| Formula | Symmetry | Case | Functional | Remark | Result |
|---|---|---|---|---|---|
| trigonal GaTl$_{2}$LiF$_{6}$ | #164 | (11-20) surface plane, 11.7 Å thick film | DFT-LDA | doubtful: it includes the strain energy of another functional's geometry | surface energy σ 0.2 J/m2 |
| triclinic MnCu$_{4}$Si$_{2}$S$_{7}$ | #1 | - | AM05 | - | largest single-site spin moment (m$_{max}$) 4.129 μB |